Simulation summary

Within DFT-r2SCAN, W_In with added H near the a-HfO2/a-In3GaZn2O8 interface (z = 6.6 Å into amorphous In3GaZn2O8, with z = 0 at interface 1) (remark: one site in one model; shallow levels aren't counted) is found to have a stable charge across the gap of amorphous In3GaZn2O8 of 4 e.
Hf on In's site near the interface of amorphous Al2O3 on amorphous In3GaZn2O8 (2.4 Å into the amorphous In3GaZn2O8 from interface 1) was studied in HISS (remark: one site in one model; shallow levels aren't counted), where its stable charge across the gap of amorphous In3GaZn2O8 equals 1 e.